Computed values

With DFT (r2SCAN), we obtain for the (001) surface plane of intermetallic Ag8Cu (P-1) (18.3 Å film) a mean density of states in a window of roughly ±0.2 eV centred on E_F of 0.269 states/eV per atom. Calculations on the (010) surface plane of lanthanum cobalt carbide LaCoC (P2_1/c) (9.4 Å film) with hybrid DFT (HSE06) yield a mean density of states in a window of roughly ±0.2 eV centred on E_F of 0.158 states/eV per atom. With hybrid DFT (HSE06), we obtain for the (001) surface plane of intermetallic Hf6CuZn5 (Immm) (13.8 Å film) a mean density of states in a window of roughly ±0.2 eV centred on E_F of 0.541 states/eV per atom. Calculations on the (11-20) surface plane of intermetallic Au3Ag3In2 (P3m1) (7.4 Å film) with WC yield a mean density of states in a window of roughly ±0.2 eV centred on E_F of 0.299 states/eV per atom.